We ran r2SCAN+rVV10 on HfCl4 adsorbed on a full inhibitor layer of bis(dimethylamino)dimethylsilane (bound by SiMe2(NMe2)2 + H* → SiC4H12N* + C2H7N; 1.9 per nm²) on disordered RuO2 layer on Ru(0001), with 3.8 OH per nm² (a model of ruthenium's native oxide) (1.57 nm² cell) (remark: one patch of a glass that a learned potential made) and found that its shortest distance from the molecule's Hf to an inhibitor's N is 2.50 Å, its height of the precursor's Hf above the undisturbed layer's top heavy atom is 2.1 Å and its net Bader charge of the adsorbed molecule is -0.08 e.
When HfCl4 adsorbed on a full inhibitor layer of bis(dimethylamino)dimethylsilane (bound by SiMe2(NMe2)2 + H* → SiC4H12N* + C2H7N; 2.0 per nm²) on β-Si₃N₄(0001) with surface group densities of 6.0 nm⁻² (OH) and 6.0 nm⁻² (NH) (in-plane cell area 1.50 nm²) is calculated with r2SCAN+rVV10 (remark: the slab has a lower form), the shortest distance from the molecule's Hf to an inhibitor's N is 2.48 Å, the height of the precursor's Hf above the undisturbed layer's top heavy atom is 2.1 Å and the net Bader charge of the adsorbed molecule is -0.08 e.
We ran r2SCAN+rVV10 on tetrakis(dimethylamido)hafnium adsorbed on a full inhibitor layer of 1,2,4-triazole (bound by triazole + OH* → C2H2N3* + H2O; 3.4 per nm²), less one molecule per cell, on a-SiO₂ slab with 4.1 surface OH per nm² (in-plane cell area 1.45 nm²) (remark: one patch of a glass that a learned potential made; the slab has a lower form) and found that its shortest distance from the molecule's Hf to an inhibitor's N is 2.54 Å, its height of the precursor's Hf above the undisturbed layer's top heavy atom is 0.6 Å and its net Bader charge of the adsorbed molecule is 0.02 e.
When HfCl4 adsorbed on a full inhibitor layer of aniline (bound by aniline + OH* → C6H6N* + H2O; 2.3 per nm²) on hydroxylated monoclinic ZrO₂ (1̄11) surface with a bridging OH density of 4.5 nm⁻² (in-plane cell area 1.33 nm²) is calculated with r2SCAN+rVV10, the shortest distance from the molecule's Hf to an inhibitor's N is 2.35 Å, the shortest distance from the molecule's Cl to the surface's Zr is 2.62 Å, the shortest distance from the molecule's Hf to the surface's O is 2.22 Å, the height of the precursor's Hf above the undisturbed layer's top heavy atom is -1.6 Å and the net Bader charge of the adsorbed molecule is -0.13 e.